Ti$_2$Tl$_2$O$_5$ (space group C2/m); r²SCAN; d$_{NN}$(Ti–O): 1.75 angstrom; d$_{NN}$(Tl–O): 2.67 angstrom
Ba2Mg3 (space group Fdd2); r²SCAN; bulk modulus K: 18 GPa
LaPtZn (space group Pnma); r²SCAN; main component V$_{zz}$ of the EFG tensor at La: -5.06 ×10²¹ V/m²; La quadrupolar asymmetry parameter η$_Q$: 0.84; La quadrupolar coupling magnitude: 25.2 MHz; highest-frequency La NQR line: 4.99 MHz; main component V$_{zz}$ of the EFG tensor at Zn: -2.12 ×10²¹ V/m²; Zn quadrupolar asymmetry parameter η$_Q$: 0.98
Bi2CuS4 (space group Pnma); r2SCAN+rVV10; ρλ along the worst axis: 77.1 ×10⁻¹⁶ Ω m²